Simulation summary

formula, functional, volume [Å³ per atom]
AlC2Zr3 MAX phase, HSE06, 15.8